PtSe2, freestanding sheet, bilayer, parallel stacking, Se over Se by r2SCAN+rVV10 -> IP 5.60 eV
Bi2Te3, freestanding sheet, bilayer, parallel stacking, Te over Te by RPBE+D3 -> IP 5.21 eV